r2SCAN+rVV10 gives the reaction ZnEt2 → ZnEt* + Et* (ZnEt2 = diethylzinc) on amorphous HfO2 with 6.7 OH per nm² (1.19 nm² cell) (remark: not checked against measurements; one patch of a glass that a learned potential made) a reaction energy to the adsorbed products relative to the separated reactants (annealed surface) of -0.72 eV.
transition-state theory on r2SCAN+rVV10 gives the reaction [C12H28NSi]* + Ru(EtCp)2 → EtCp* + [C12H28NSi]Ru(EtCp)* (Ru(EtCp)2 = bis(ethylcyclopentadienyl)ruthenium) at a full inhibitor layer of (dimethylamino)dimethyl(octyl)silane (bound by SiMe2(nOct)(NMe2) → SiC12H28N* + ½ H2; 1.1 per nm²) on pristine TiN(100) (A = 1.78 nm², P = 10 Pa) (remark: not checked against measurements; from a constrained structure, not a true saddle; its electronic state is in doubt; with estimated vibrations) a base-10 logarithm of the Arrhenius A factor for reaction from the adsorbed precursor state in s⁻¹ at 250 °C of 13.5 and a log10 of the first-order rate constant for reaction of the adsorbed species, in s⁻¹, at 250 °C of -37.6.
transition-state theory on r2SCAN+rVV10 gives tetrakis(dimethylamido)hafnium adsorbed on a full inhibitor layer of (dimethylamino)trimethylsilane (bound by SiMe3(NMe2) → SiC5H14N* + ½ H2; 2.2 per nm²) on Ru(10-10) (clean surface) (A = 0.92 nm², P = 10 Pa) (remark: not checked against measurements; crowded by its periodic images; its electronic state is in doubt; r2SCAN+rVV10's magnetism here may be an artefact; the inhibitors move aside, over an unknown barrier; with estimated vibrations) a lg θ_eq for molecular adsorption at 250 °C, with no reactions considered of -5.4.
rev-vdW-DF2//r2SCAN+rVV10 predicts that the reaction [C4H9S]* + WF6 → F* + [C4H9S]WF5* at a full inhibitor layer of butanethiol (bound by BuSH → C4H9S* + ½ H2; 6.1 per nm²), less one molecule per cell, on W(110) (clean surface) (1.48 nm² of surface per supercell) (remark: not checked against measurements; from a constrained structure, not a true saddle; the reference layer relaxed to a lower form) has a transition-state energy referenced to the reactants at infinite separation of -0.74 eV and an activation barrier from the adsorbed state of 0.68 eV.
r2SCAN+rVV10 gives the reaction [C2H3O2]* + MoCl5 → Cl* + [C2H3O2]MoCl4 at a full inhibitor layer of acetic acid (bound by AcOH + OH* → C2H3O2* + H2O; 3.4 per nm²) on a-WO3 surface (4.1 OH nm⁻²) representing the native oxide of tungsten (1.46 nm² of surface per supercell) (remark: not checked against measurements; from a constrained structure, not a true saddle; one patch of a glass that a learned potential made) a transition-state energy referenced to the reactants at infinite separation of 0.66 eV and an activation barrier from the adsorbed state of 1.79 eV.
transition-state theory on HSE06-D3(BJ)//r2SCAN+rVV10 predicts that the reaction [C4H9S]* + Ru(EtCp)2 → EtCp* + [C4H9S]Ru(EtCp) (Ru(EtCp)2 = bis(ethylcyclopentadienyl)ruthenium) at a full inhibitor layer of butanethiol (bound by BuSH → C4H9S* + H*; 0.7 per nm²) on dehydrated amorphous SiO2 with 1.4 free OH groups per nm² and strained, exposed Si atoms (A = 1.45 nm², P = 10 Pa) (remark: not checked against measurements; from a constrained structure, not a true saddle; one patch of a glass that a learned potential made; the slab has a lower form; with estimated vibrations) has a log10(net TOF / s⁻¹) at 150 °C, without competing reactions of -31.7, a log10(net TOF / s⁻¹) at 250 °C, without competing reactions of -26.3 and a log10(net TOF / s⁻¹) at 350 °C, without competing reactions of -22.6.
transition-state theory on optB88-vdW//r2SCAN+rVV10 gives the reaction [C4H9S]* + SiH2(NEt2)2 → NEt2* + [C4H9S]SiH2(NEt2) (SiH2(NEt2)2 = bis(diethylamino)silane) at a full inhibitor layer of butanethiol (bound by BuSH → C4H9S* + ½ H2; 6.1 per nm²), less one molecule per cell, on bare Cu(111) (1.48 nm² cell, gas at 10 Pa) (remark: not checked against measurements; from a constrained structure, not a true saddle; the final products' energy is unknown; with estimated vibrations) a log10(net TOF / s⁻¹) at 150 °C, without competing reactions of -39.4, a log10(net TOF / s⁻¹) at 250 °C, without competing reactions of -32.4 and a log10(net TOF / s⁻¹) at 350 °C, without competing reactions of -27.6.
transition-state theory on HSE06-D3(BJ)//r2SCAN+rVV10 predicts that the reaction N-H* + HfCl4 → N-HfCl3* + HCl at a full inhibitor layer of octylphosphonic acid (bound by OctPO3H2 + NH2* → PC8H18O3* + NH3; 4.3 per nm²) on a-Si3N4 with an areal density of 4.3 per nm² for NH2 and 4.3 per nm² for NH (A = 1.16 nm², P = 10 Pa) (remark: not checked against measurements; from a constrained structure, not a true saddle; its edge-sharing tetrahedra may be unusually reactive; one patch of a glass that a learned potential made; the final products' energy is unknown; the slab has a lower form; with estimated vibrations) has a log10(net TOF / s⁻¹) at 150 °C, without competing reactions of -39.3, a log10(net TOF / s⁻¹) at 250 °C, without competing reactions of -32.1 and a log10(net TOF / s⁻¹) at 350 °C, without competing reactions of -27.2.
rev-vdW-DF2//r2SCAN+rVV10 predicts that the reaction Si3H8 → SiH(SiH3)2* + H* on Si0.5Ge0.5(100)-p(2×2) (bare surface, buckled dimers) (1.22 nm² of surface per supercell) (remark: r2SCAN+rVV10 missed its lab check on barriers; a lower path may exist; one random arrangement of the alloy) has an activation barrier from the adsorbed state of 0.34 eV and a transition-state energy referenced to the reactants at infinite separation of -0.37 eV.
transition-state theory on HSE06-D3(BJ)//r2SCAN+rVV10 gives the reaction Ru(EtCp)* + H2 → RuH(EtCp)* + H* (with that H on an atom that held the fragment) on amorphous Al2O3 with 7.2 OH per nm², carrying the product of O-H* + Ru(EtCp)(dmpd) → O-Ru(EtCp)* + Hdmpd (1.11 nm² cell, gas at 10 Pa) (remark: not checked against measurements; one patch of a glass that a learned potential made; the slab has a lower form) a lg(k_rev/s⁻¹), T = 250 °C of 7.5.